According to GGA-PBEsol, Al6AgNi3Pt2 (#38) has an average volume per atom of 13.3 Å^3/atom.
At the GGA-PBEsol level, CuYGeS3 (#11) (remark: doubtful) shows a static εr of 20.2.